Calculations on a nanosheet of VMo₂ReS₈ with PET-OMat-S (machine-learned potential) (remark: doubtful) yield a ΔE_mix vs. isostructural 2D Mo₃ReS₈ and 2D V₃ReS₈ of -21.25 meV/atom.
Calculations on a nanosheet of V₂MoReS₈ with PBE yield a ΔE_mix vs. isostructural 2D Mo₃ReS₈ and 2D V₃ReS₈ of -30.80 meV/atom.